Calculated properties

crystal, space group, functional, remark, formation energy per atom [eV/atom], expt.
ScAu₂Sn, R-3m, r2SCAN meta-GGA, doubtful: it includes the strain energy of another functional's geometry, -0.58, -
MAX-phase Ta₂GaC, -, HSE06 hybrid DFT, doubtful: it includes the strain energy of another functional's geometry, -0.64, -
Fe4IrCoGe2, P-4m2, MACE-MPA-0 (machine-learned potential), -, -0.10, -
Li₃N, Pm-3m, WC, -, -0.36, Li3N (P6/mmm): formation enthalpy -164.4 kJ/mol (298 K)
LaSeH, P-6m2, DFT (PBEsol), -, -1.55, -
MnFeGe, Pmmn, DFT (PBEsol), -, -0.14, -
La2SnI2, R-3m, r2SCAN+D3(BJ), -, -1.58, -
ordered W₀.₅Mo₀.₅Se₂, Amm2, r2SCAN+D3(BJ), -, -0.68, -